Calculated properties

Q: What does PBE give for tetragonal SnMgO$_{2}$ [P$\bar{4}$m2] (keeping the MgZnO$_{2}$ lattice)?
A: The mean density of states in a window of roughly ±0.2 eV centred on E$_{F}$ is 0.138 states/eV per atom.

Task: estimate the r²SCAN result for trigonal Ta$_{2}$ZrC$_{3}$ [P$\bar{3}$m1].
Answer: E$_{form}$ -0.9 eV atom⁻¹

Task: estimate the PBEsol result for cubic caesium potassium antimonide (under 6 GPa).
Answer: lowest zone-center optical phonon frequency (negative if imaginary) 80.43 cm⁻¹, average κ$_{L}$ at 300 K 1.681 W/m·K and isotopically pure lattice thermal conductivity κ$_{pure}$ at 300 K, averaged over x, y and z 1.690 W/m·K

Q: What does PBEsol give for rhombohedral NbZrSi$_{2}$ [R$\bar{3}$m]?
A: The θ$_{D}$ from elastic constants is 408.5 K.

Task: estimate the r²SCAN result for hexagonal MgYGe [P6$_{3}$/mmc].
Answer: mean density of states in a window of roughly ±0.2 eV centred on E$_{F}$ 0.461 states/eV per atom

Task: estimate the SCAN result for trigonal VNbB [P3m1] (keeping the NbVC lattice).
Answer: calculated energy gap 0.0 eV

Q: What does PBE give for tetragonal AgTi$_{2}$ [I4/mmm] ((001) biaxial strain, ε$_{∥}$ = +3%, ε$_{⊥}$ = 0)?
A: The mean density of states in a window of roughly ±0.2 eV centred on E$_{F}$ is 0.635 states/eV per atom, the Fermi-surface average of v$_{F}$ is 3.417 10⁵ m/s, the E(ε) − E(0) is 20.89 meV atom⁻¹ and the avg. in-plane stress (+ = tension) is 6.065 GPa.

Q: What does PBEsol give for LiPd [P-6m2]?
A: The B$_{0}$ is 93 GPa.

Q: What does MACE-MPA-0 (machine-learned potential) give for trigonal AlGaScN$_{3}$ [P3m1]?
A: The C$_{44}$ is 97.50 GPa, the ν$_{VRH}$ is 0.285, the longitudinal sound speed in the polycrystalline material is 8.575 km s⁻¹, the transverse elastic wave velocity in the polycrystal is 4.705 km s⁻¹ and the θ$_{D}$ from elastic constants is 726.4 K.

Task: estimate the PBEsol result for K2S [Fm-3m].
Answer: Voigt–Reuss–Hill shear modulus 10.15 GPa, aggregate Young's modulus Y (VRH) 26.18 GPa, C$_{11}$ 36.79 GPa, C$_{12}$ 12.77 GPa and C$_{44}$ 9.07 GPa

Task: estimate the PET-OMAD-S (machine-learned potential) result for tetragonal Cd$_{2}$SrSi$_{2}$ [I4/mmm].
Answer: B$_{0}$ 60 GPa

Task: estimate the PBEsol result for fluorite-type ScH2 [Fm-3m].
Answer: mean density of states in a window of roughly ±0.2 eV centred on E$_{F}$ 0.233 states/eV per atom, Fermi-surface average of v$_{F}$ 5.660 10⁵ m/s, Voigt–Reuss–Hill shear modulus 66.35 GPa, aggregate Young's modulus Y (VRH) 163.9 GPa, C$_{11}$ 167.8 GPa and C$_{12}$ 70.67 GPa

Task: estimate the HSEsol result for LaYO3 [P-6m2].
Answer: calculated energy gap 3.1 eV

Q: What does PBE give for C15 V$_{2}$Zr [Fd$\bar{3}$m]?
A: The mean density of states in a window of roughly ±0.2 eV centred on E$_{F}$ is 2.061 states/eV per atom.

Q: What does PBEsol give for trigonal ScIn$_{2}$N$_{3}$ [P$\bar{3}$m1]?
A: The C$_{13}$ is 99.93 GPa, the C$_{33}$ is 354.0 GPa, the C$_{44}$ is 92.09 GPa, the ν$_{VRH}$ is 0.257, the longitudinal sound speed in the polycrystalline material is 6.815 km s⁻¹ and the transverse elastic wave velocity in the polycrystal is 3.896 km s⁻¹.

Q: What does PBEsol give for MgAgAs-type SnAuSc (remark: without LO-TO splitting)?
A: The highest phonon wavenumber at q = 0 (without LO–TO splitting) is 208 cm⁻¹.

Task: estimate the PET-MAD-S 1.6 (machine-learned potential) result for anti-NiAs-type niobium(III) nitride (ε$_{biax}$ = -1.2% in the (0001) plane).
Answer: E(ε) − E(0) 6.104 meV atom⁻¹ and avg. in-plane stress (+ = tension) -7.868 GPa

Task: estimate the PET-OMAD-S (machine-learned potential) result for shandite Pb$_{2}$Ni$_{3}$S$_{2}$ (remark: without LO-TO splitting).
Answer: highest phonon wavenumber at q = 0 (without LO–TO splitting) 369 cm⁻¹

Task: estimate the r²SCAN result for trigonal HfZr$_{2}$C$_{3}$ [P$\bar{3}$m1] (keeping the Zr$_{2}$TiC$_{3}$ lattice) (remark: doubtful).
Answer: basal-plane Drude plasma energy ħω_p 3.342 eV

Q: What does PBE give for rock-salt strontium monosulfide [Fm$\bar{3}$m] (ε$_{biax}$ = +1.5% in the (001) plane)?
A: The harmonic average of the effective mass of holes over crystal directions is 0.531 m₀.

Q: What does PBEsol give for tetragonal CuAl [P4/nmm]?
A: The crystallographic density D$_{x}$ is 5.643 g/cm^3, the mean NN distance is 2.509 angstrom, the a-axis lattice constant is 3.206 angstrom, the cell length c is 5.184 angstrom and the ⟨d$_{NN}$⟩ (Al site, 14-fold coordination) is 2.793 angstrom.
In the lab, CuAl (body-centered orthorhombic) shows a density of 5.13 g/cm³.

Q: What does GFN1-xTB (tight binding) give for trigonal WSi$_{3}$C$_{4}$ [P3m1]?
A: The C$_{33}$ is 401.5 GPa, the C$_{44}$ is 78.69 GPa, the ν$_{VRH}$ is 0.281, the longitudinal sound speed in the polycrystalline material is 7.579 km s⁻¹, the transverse elastic wave velocity in the polycrystal is 4.180 km s⁻¹ and the θ$_{D}$ from elastic constants is 607.8 K.

Q: What does GFN1-xTB (tight binding) give for RuO2 [P42/mnm] (+0.75% uniaxial strain along [110])?
A: The E(ε) − E(0) is 0.579 meV atom⁻¹ and the uniaxial stress σ (positive in tension) is 1.566 GPa.

Task: estimate the LDA result for rhombohedral sodium azide.
Answer: C$_{44}$ -11.81 GPa